optB88-vdW//rev-vdW-DF2 gives H2O* + O* → 2 OH* on the Mo(321) surface (remark: the same calculation in rev-vdW-DF2 missed its lab check; no saddle, as the path falls straight to the products; the top lies below the separated reactants or products) a top of the proposed energy profile, referenced to the individually adsorbed reactants of -0.05 eV.
DFT-HSE06 predicts that the Σ99 (557)[1-10] symmetric tilt grain boundary in diamond-cubic Si (remark: not checked against measurements; a lower structure may exist; may depend on the cell's size) has a work of separation of 2.73 J/m^2.
DFT-HSE06 gives interstitial Cl in amorphous In-Zn oxide (In:Zn = 1:1) (at a site where it rests at charge -1 as a chloride ion, with Cl bonded to In at 2.51 Å, Zn at 2.57 Å, Zn at 2.69 Å, Zn at 2.75 Å, Fermi level at the conduction band minimum, against ½Cl2) (remark: a learned potential made the glass; not checked against measurements; one site in one model) a charged-state formation energy (q = -1) of 0.12 eV.
HISS predicts that missing O atom near the interface of amorphous SiO2 with amorphous InGaZnO4 (0.3 Å into the amorphous SiO2 from interface 1, total charge 0, reaction: the O vacancy + H2 → 2 H on its cations) (remark: one path at one site in one model; may include a change elsewhere in the stack; not checked against measurements) has an ETS − EIS of 1.32 eV, an Ea,rev of 2.59 eV and a reaction energy ΔEr (EFS − EIS) of -1.27 eV.